## orthorhombic CaYZn₄ (space group #71)
r2SCAN results
DOS within ~0.2 eV of E_F: 0.525 states/eV per atom

## trigonal ReS₃TeV (space group #156)
optB88-vdW results
DOS within ~0.2 eV of E_F: 0.683 states/eV per atom
spin polarization near the Fermi level: -32.81 %
maximum site-projected spin moment: 0.653 μ_B

## NbCoGa2 (space group P4/mmm), -3% uniaxial strain along [100]
SCAN+rVV10 results
DOS within ~0.2 eV of E_F: 0.392 states/eV per atom
mean carrier speed at the Fermi energy: 4.870 10⁵ m/s
spin polarization near the Fermi level: -2.61 %
maximum site-projected spin moment: 0.832 μ_B

## monoclinic CoNiZr₂ (space group #11), at 8 GPa
LDA results
DOS within ~0.2 eV of E_F: 0.784 states/eV per atom

## monoclinic AlAu₂ (space group #12)
PBEsol+D3 results
DOS within ~0.2 eV of E_F: 0.245 states/eV per atom

## rhombohedral Al₄Co₂Mn (space group #166)
HSE06 results
remark: not the ground state
DOS within ~0.2 eV of E_F: 0.278 states/eV per atom
spin polarization near the Fermi level: -28.35 %
isotropic shear modulus μ (Hill approximation): 84.14 GPa
modulus of elasticity (Hill average): 209.5 GPa
stiffness matrix element C11: 267.3 GPa
stiffness matrix element C12: 91.04 GPa

## Ga3AlN3As (space group Pm), +2.4% biaxial strain in the (001) plane
r2SCAN results
DOS within ~0.2 eV of E_F: 0.029 states/eV per atom
energy difference ΔE with respect to the unstrained lattice: 13.52 meV/atom
mean in-plane stress σ_∥ (positive = tensile): 6.516 GPa

## tetragonal EuRhSi (space group #129)
r2SCAN results
DOS within ~0.2 eV of E_F: 0.729 states/eV per atom
spin polarization near the Fermi level: 41.83 %
isotropic shear modulus μ (Hill approximation): 44.76 GPa
modulus of elasticity (Hill average): 107.4 GPa
stiffness matrix element C11: 165.8 GPa
stiffness matrix element C12: 61.67 GPa